Calculated properties

crystal  space group  case  theory  refractive index  birefringence  observed
chalcopyrite copper gallium sulfide  -  at the r²SCAN equilibrium geometry  r2SCAN with independent particles and G0W0's gap, at long wavelengths  2.57  0.0160  refractive index = 2.67 (chalcopyrite), size of the birefringence = 0.0057 (ne < no)
gamma-silver iodide  -  geometry from r2SCAN plus rVV10 nonlocal correlation  r2SCAN+rVV10 with independent particles and G0W0's gap, at long wavelengths  2.08  0.000  refractive index = 2.22 (sphalerite, at 589 nm); AgI (iodyrite, P63mc): size of the birefringence = 0.01 (single crystal, at 589 nm)
rutile titanium dioxide  P4$_{2}$/mnm  at the r²SCAN equilibrium geometry  r2SCAN with independent particles and G0W0's gap, at 589 nm  2.61  0.207  refractive index = 2.75 (rutile, mean index), size of the birefringence = 0.287 (rutile, mean value)